r²SCAN gives antiperovskite La3InN an E_f of -1.04 eV/atom.

r2SCAN+U predicts that Li3Mn4O8 (P2) has a volume per atom of 9.4 Å³ per atom.